Calculated properties

Formula & System & Method & Remark & E$_{slab}$+ads − E$_{slab}$ − E$_{ads}$,free [eV] \\
\hline
Rh(111) with adsorbed PH$_3$ and no other surface species or termination layer & coverage 1.01 per nm², intact & RPBE & the same calculation in r2SCAN+rVV10 missed its lab check; at best metastable, as a reacted form is lower in r2SCAN+rVV10 & -1.17 \\